Computed values

Calculations on the reaction AsH2* → AsH* + H* (decomposition of an adsorbed fragment; the group's H moves to a surface Ge atom that is bonded to its site, and its As atom bonds to a surface Ge atom that is bonded to its site) at neighbouring atoms of two dimers in one row (Ge-AsH2 and Ge-H) on otherwise unpassivated Ge(001)-(2×1) (2.56 nm² surface cell) with r²SCAN+rVV10 yield a transition-state interatomic distance of the H–Ge bond made in the reaction of 1.63 Å, a transition-state interatomic distance of the As–Ge bond made in the reaction of 2.78 Å, a TS bond length of the As–H bond that is cleaved of 2.05 Å and a minimum possible magnitude of the imaginary frequency at the saddle point of 415 cm⁻¹.